Q: What does HSE06 + one-dimensional multiphonon theory give for an O–H defect pair (O_i–H_i) in 4H-SiC (N↑ − N↓ equivalent to 1 μB at q = 0 and 0 μB at q = -1, higher-lying local minimum at q = 0) (remark: one charge is never the lowest (negative U); from an extrapolated curve; other routes probably dominate; such values missed their lab check badly, and real capture can be far faster)?
A: The direct multiphonon capture cross-section at 300 K (hole capture at charge -1) is 9.2e-15 cm², the direct multiphonon capture cross-section at 150 K (hole capture at charge -1) is 1.8e-14 cm², the direct multiphonon capture cross-section at 450 K (hole capture at charge -1) is 6.3e-15 cm², the direct multiphonon capture coefficient at 300 K (hole capture at charge -1) is 8.4e-08 cm³/s and the activation energy of the capture cross-section near 300 K (hole capture at charge -1) is -0.02 eV.